First-principles data

At the DD-r2SCAN level, Mg on Hf's site next to Ta on Hf's site in monoclinic HfO2 in P21/c (in its lowest form at each charge) (remark: not checked against measurements) shows a transition level ε(-1/-2) measured from the VBM of 5.50 eV, a rate of change with pressure of E_T − E_V for the (-1/-2) level of 28 meV/GPa and a pressure coefficient of the depth of the (-1/-2) charge transition level below the conduction band edge of -21 meV/GPa.
At the hybrid DFT (HSE06) level, the Fe–Sn complex (Fe_Ga–Sn_Ga) in wurtzite GaN (lowest-energy configuration for each charge state) (remark: its two charges lie on unlike sites or axes; not checked against measurements) shows a transition level ε(+1/0) measured from the VBM of 2.23 eV, a rate of change with pressure of E_T − E_V for the (+1/0) level of 9 meV/GPa and a pressure coefficient of the depth of the (+1/0) charge transition level below the conduction band edge of 29 meV/GPa.
According to DD-RSH-CAM, Ru in an interstitial position (Ru_i) in ordered In0.5Al0.5P in P-4m2 (remark: a lower state may be missing; less sure for a partly filled d or f shell; a charge may not be stable; this method missed its lab check) has a transition level ε(0/-2) measured from the VBM of 2.24 eV and a transition level ε(0/-2) measured down from the CBM of 0.13 eV.
At the DFT (r2SCAN) level, an extra Co atom in silicon-rich hydrogenated amorphous silicon nitride (SiN:H) with 13% H (mean over cells' lowest sites) (remark: not checked against measurements; the glass is a bond-switching model; charge or spin leaves the guest in some cells; inside a band) shows a transition level ε(+2/+1) measured from the VBM of -0.39 eV.
At the hybrid DFT (HSE06) level, an Al substitutional on Sc (Al_Sc) in C-type Sc2O3 (Sc site type: 6 × O at mean 2.12 Å, spin polarization 0 μB at q = 0 and 1 μB at q = -1) shows a transition level ε(0/-1) measured from the VBM of 5.58 eV and a transition level ε(0/-1) measured down from the CBM of 0.13 eV.
According to DD-RSH-CAM, a W substitutional on Sr (W_Sr) in ferroelectric SrBi2Ta2O9 (remark: spin-orbit coupling matters here, and is left out; less sure for a partly filled d or f shell) has a transition level ε(+1/0) measured from the VBM of 4.26 eV and a transition level ε(+1/0) measured down from the CBM of 0.17 eV.
At the DD-r2SCAN level, the C–C complex (C_Si–C_Si) in β-Si3N4 in P63/m (lowest-energy configuration for each charge state) (remark: the pair may not be bound; its two charges lie on unlike sites or axes; not checked against measurements) shows a transition level ε(0/-2) measured from the VBM of 3.76 eV, a rate of change with pressure of E_T − E_V for the (0/-2) level of 7 meV/GPa and a pressure coefficient of the depth of the (0/-2) charge transition level below the conduction band edge of 7 meV/GPa.
According to hybrid DFT (HSE06), a Fe substitutional on Ge (Fe_Ge) in rutile GeO2 (net spin moment: 4 μB for charge 0, 5 μB for charge -1, metastable defect configuration for charge 0) has a transition level ε(0/-1) measured from the VBM of 1.02 eV and a transition level ε(0/-1) measured down from the CBM of 2.75 eV.
According to r2SCAN with HSE06 band edges, Ag on Al's site in YAG (Y3Al5O12) in Ia-3d (on the 16a site with 6 O neighbours at a mean 1.92 Å) (remark: less sure for a partly filled d or f shell; the host's gap may be too narrow) has a transition level ε(-1/-2) measured from the VBM of 3.79 eV and a transition level ε(-1/-2) measured down from the CBM of 2.46 eV.
According to r2SCAN with HSE06 band edges, a Rh substitutional on Zr (Rh_Zr) in ordered Hf0.5Zr0.5O2 in P-1 (atomically ordered alloy) (remark: less sure for a partly filled d or f shell; the host's gap may be too narrow) has a transition level ε(-1/-3) measured from the VBM of 4.06 eV and a transition level ε(-1/-3) measured down from the CBM of 1.32 eV.
At the HISS level, the Ca–vacancy complex (Ca_Al–V_N) in w-AlN (total magnetic moment 1 μB for q = +1 and 0 μB for q = 0) (remark: this method missed its lab check) shows a transition level ε(+1/0) measured from the VBM of 2.27 eV and a transition level ε(+1/0) measured down from the CBM of 4.35 eV.
According to DD-r2SCAN, a N substitutional on S (N_S) in 2H-WS2 in P63/mmc (total magnetic moment 1 μB for q = 0 and 0 μB for q = -1) (remark: depends on the cell's size) has a transition level ε(0/-1) measured from the VBM of 0.24 eV and a transition level ε(0/-1) measured down from the CBM of 1.27 eV.
According to r2SCAN with HSE06 band edges, interstitial Pd in Zn4SeS3 in P-43m (an ordered alloy) (remark: a lower state may be missing; less sure for a partly filled d or f shell; the host's gap may be too narrow) has a transition level ε(+1/0) measured from the VBM of 0.94 eV and a transition level ε(+1/0) measured down from the CBM of 2.09 eV.
At the dielectric-dependent range-separated hybrid r2SCAN level, P on S's site in free-standing monolayer MoS2 (2H) under 4% biaxial tension (remark: a charge is only barely stable; such values missed their lab check) shows a transition level ε(+1/0) measured from the VBM of 0.01 eV, a transition level ε(+1/0) measured down from the CBM of 1.75 eV and an ε(+1/0) − E_vac of -6.35 eV.
According to HISS, Mn on Hf's site in HfSiO4 in I41/amd (net spin 3 μB at charge 0 and 4 μB at charge -1) (remark: this method missed its lab check) has a transition level ε(0/-1) measured from the VBM of 1.45 eV and a transition level ε(0/-1) measured down from the CBM of 6.75 eV.
According to DD-RSH-CAM, Zn in an interstitial position (Zn_i) in alpha-TeO2 (remark: a lower state may be missing; the host's gap may be too wide; this method missed its lab check) has a transition level ε(0/-2) measured from the VBM of 3.43 eV and a transition level ε(0/-2) measured down from the CBM of 1.54 eV.
According to DFT (r2SCAN), an extra Au atom in amorphous HfSiO4 (mean over cells' lowest sites) (remark: not checked against measurements; a learned potential made the glass) has a transition level ε(+3/+2) measured from the VBM of 0.21 eV, a transition level ε(+2/+1) measured from the VBM of 0.42 eV and a transition level ε(+1/-1) measured from the VBM of 2.61 eV.
At the r2SCAN with HSE06 band edges level, an Ir substitutional on Al (Ir_Al) in ordered Sc0.125Al0.875N in Cm (ordered-alloy cell, site 2a, N coordination number 4, mean interatomic distance to these N atoms 1.91 Å) (remark: spin-orbit coupling matters here, and is left out; less sure for a partly filled d or f shell; the host's gap may be too narrow) shows a transition level ε(+2/+1) measured from the VBM of 1.62 eV, a transition level ε(+2/+1) measured down from the CBM of 3.73 eV, a transition level ε(+1/0) measured from the VBM of 2.47 eV, a transition level ε(+1/0) measured down from the CBM of 2.87 eV, a transition level ε(0/-1) measured from the VBM of 3.29 eV and a transition level ε(0/-1) measured down from the CBM of 2.06 eV.
According to HSE06 + a hydrogenic model with r2SCAN's band mass, a Be substitutional on In (Be_In) in ordered In0.25Al0.75P in P-43m (atomically ordered alloy) (remark: the host's gap may be too narrow; not checked against measurements) has a transition level ε(0/-1) measured from the VBM of 0.14 eV and a transition level ε(0/-1) measured down from the CBM of 2.26 eV.
At the hybrid DFT (HSE06) level, the Al–Al complex (Al_Si–Al_Si) in Si-I (total magnetic moment 1 μB for q = -1 and 0 μB for q = -2) (remark: the pair isn't bound at some charges) shows a transition level ε(-1/-2) measured from the VBM of 1.04 eV and a transition level ε(-1/-2) measured down from the CBM of 0.09 eV.
At the r2SCAN with HSE06 band edges + a hydrogenic model with r2SCAN's band mass level, Li in an interstitial position (Li_i) in ordered Ga0.25Al0.75P in P-43m (atomically ordered alloy) (remark: a lower state may be missing) shows a transition level ε(+1/0) measured from the VBM of 2.16 eV and a transition level ε(+1/0) measured down from the CBM of 0.15 eV.
At the DD-r2SCAN level, the Ti–vacancy complex (Ti_Ga–V_Ga) in β-Ga2O3 in C2/m (lowest-energy configuration for each charge state) (remark: the spin is unsure; not checked against measurements) shows a transition level ε(+1/0) measured from the VBM of 1.26 eV, a rate of change with pressure of E_T − E_V for the (+1/0) level of -21 meV/GPa and a pressure coefficient of the depth of the (+1/0) charge transition level below the conduction band edge of 65 meV/GPa.
According to HISS, P on Si's site next to a vacancy of Si in 4H-SiC in P63mc (on the hexagonal site of Si and the quasi-cubic site of Si, net spin 3 μB at charge 0 and 2 μB at charge -1, in a metastable form at charge 0) (remark: this method missed its lab check) has a transition level ε(0/-1) measured from the VBM of 2.09 eV and a transition level ε(0/-1) measured down from the CBM of 1.59 eV.
At the HSE06 on r2SCAN geometries level, an interstitial Ti impurity in hydrogenated silicon nitride dielectric (amorphous SiN:H, [H] = 20 at.%) (averaged over the lowest-energy site in each cell) (remark: not checked against measurements; the glass is a bond-switching model) shows a transition level ε(+3/+1) measured from the VBM of 1.29 eV.